We ran DFT-PBEsol on FeCo2 (11-20) (No. 187) (slab thickness = 4.9 Å) and found that its WF is 4.39 eV. When the (110) surface of W2CoNi (Pmmm) (10.9 Å film) is calculated with revPBE, the WF is 4.96 eV.